Computed values

Compound	Symmetry	System	Method	Energy of adsorption of CO at a metal or metalloid ion site [eV]	Energy of adsorption of H$_{2}$O at a metal or metalloid ion site [eV]	Adsorption energy difference (CO minus H$_{2}$O) at a metal or metalloid cation site [eV]
Ba$_{8}$O$_{23}$Pd$_{8}$ (110) surface	No. 2	on: cation	DFT-r2SCAN	-0.32	-1.00	0.68